Computed values

A (100)-oriented surface of tetragonal Nb$_{4}$W$_{5}$ (I4/mmm) (9.6 Å film) was studied in r2SCAN+D3(BJ)-ATM, where its work function φ equals 3.93 eV.
Within GGA-PBEsol, a (110)-oriented surface of tetragonal CaLa$_{4}$Zn$_{5}$ (P4/mmm) (5.2 Å film) is found to have a work function φ of 2.83 eV.
Within BEEF-vdW, a (100)-oriented surface of tetragonal PtNi$_{3}$Al$_{4}$ (I4/mmm) (6.2 Å film) is found to have a work function φ of 4.94 eV.
Within r²SCAN, the (10-10) surface of Mg4Rh2Ag3 (P-3m1) (7.7 Å film) is found to have a work function φ of 3.88 eV.
A (100)-oriented surface of tetragonal Rh$_{3}$Ni (I4/mmm) (3.7 Å film) was studied in GGA-PBEsol, where its work function φ equals 5.24 eV.
Within BLYP, the (110) surface of ScZrZn2 (P4/mmm) (6.9 Å film) is found to have a work function φ of 2.60 eV.
Within r²SCAN, the (001) surface of Au2Al (I41/amd) (22.8 Å film) is found to have a work function φ of 4.60 eV.
Within HSE, the (10-10) surface of Ta2CoAl3 (P63/mmc) (8.8 Å film) (remark: doubtful) is found to have a work function φ of 4.04 eV.
Within GGA-PBEsol, a (11$\bar{2}$0)-oriented surface of hexagonal Rh$_{3}$Cu (P$\bar{6}$m2) (4.0 Å film) is found to have a work function φ of 4.49 eV.
Within DFT-LDA, the (10-10) surface of CoIn6Bi2 (P-62m) (6.9 Å film) is found to have a work function φ of 4.48 eV.
A (100)-oriented surface of tetragonal LaAuAgGe$_{2}$ (I$\bar{4}$m2) (4.4 Å film) was studied in GGA-PBEsol, where its work function φ equals 4.05 eV.
Within GGA-PBEsol, a (10$\bar{1}$1)-oriented surface of hexagonal barium disilicide (P6/mmm) (8.7 Å film) is found to have a work function φ of 3.19 eV.
A (001)-oriented surface of tetragonal Sr$_{8}$Ag (I4/mmm) (8.8 Å film) was studied in WC, where its work function φ equals 1.08 eV.
Within GGA-PBEsol, a (11$\bar{2}$0)-oriented surface of trigonal InSnBi (P3m1) (6.8 Å film) is found to have a work function φ of 3.90 eV.
Within r²SCAN, a film with its surfaces parallel to the (010) planes of ScHfAu$_{4}$ (about 9 Å thick ({100} on the underlying tetragonal axes), with Ag for the outermost Au) is found to have a work function φ of 3.81 eV.
A (110)-oriented surface of tetragonal Ca$_{5}$Zn$_{4}$Ge (P4/mmm) (10.1 Å film) was studied in GGA-PBEsol, where its work function φ equals 3.14 eV.
Within r²SCAN, a (100)-oriented surface of tetragonal ThCuPO (P4/nmm) (5.8 Å film) is found to have a work function φ of 3.38 eV.
A (010)-oriented surface of monoclinic Y$_{5}$SiSe$_{5}$ (C2/m) (8.5 Å film) was studied in r2SCAN+SOC, where its work function φ equals 3.24 eV.
A (100)-oriented surface of orthorhombic BaCu$_{2}$Si (Pmmn) (12.5 Å film) was studied in GGA-PBEsol, where its work function φ equals 3.07 eV.
Within r²SCAN, the (010) surface of CuP4 (P21/c) (4.8 Å film) is found to have a work function φ of 5.01 eV.
Within PBEsol+D3(BJ), P substituting for Te (6-fold site) in a sheet of As4S3Te3 (1 in 6) (remark: doubtful) is found to have a work function φ of 5.85 eV.
Within DFT-LDA, the (101) surface of MgSc4Al5 (P4/mmm) (6.2 Å film) is found to have a work function φ of 3.88 eV.
A (100)-oriented surface of tetragonal TaNb$_{2}$Si$_{2}$ (P4/mbm) (6.7 Å film) was studied in optB88-vdW, where its work function φ equals 4.62 eV.
Within GGA-PBEsol, a (001)-oriented surface of tetragonal Tl$_{2}$HgSiTe$_{4}$ (I$\bar{4}$2m) (14.0 Å film) is found to have a work function φ of 5.13 eV.
A (100)-oriented surface of orthorhombic Nb$_{4}$Pt (Fmmm) (6.9 Å film) was studied in mBEEF, where its work function φ equals 3.74 eV.
A (100)-oriented surface of orthorhombic NbCo$_{5}$ (Cmmm) (5.3 Å film) was studied in r²SCAN, where its work function φ equals 4.36 eV.
The (100) surface of NbV6Mo2 (C2/m) (9.1 Å film) was studied in r2SCAN+D3(BJ)-ATM+SOC, where its work function φ equals 3.99 eV.
Within r2SCAN+SOC, a (100)-oriented surface of tetragonal BaAg$_{4}$Sb$_{2}$ (P4$_{2}$/mnm) (12.7 Å film) is found to have a work function φ of 4.21 eV.
A film with its surfaces parallel to the (100) planes of HfPd$_{2}$Au$_{6}$ (about 12 Å thick (on the ordered crystal's own axes), with Cu for the outermost Au) was studied in GGA-PBEsol, where its work function φ equals 4.63 eV.
Within GGA-PBEsol, a $\mathrm{Mn_{Pd}}$ center (10-fold site) in a sheet of Pd$_{5}$SnSe$_{2}$ (1 in 20) (remark: doubtful) is found to have a work function φ of 4.73 eV.
A (0001)-oriented surface of rhombohedral Fe$_{6}$ZrGe$_{4}$ (R$\bar{3}$m) (19.7 Å film) was studied in optB86b-vdW (remark: not the ground state), where its work function φ equals 5.10 eV.
Within BEEF-vdW, a (11$\bar{2}$0)-oriented surface of rhombohedral In$_{5}$P$_{3}$As$_{2}$ (R$\bar{3}$m) (5.8 Å film) is found to have a work function φ of 4.71 eV.